LDA+SOC run on WSSe, 2D form, bilayer, one layer rotated by 180°, Se directly above S (remark: doubtful) finished: E_vac − E_CBM = 5.01 eV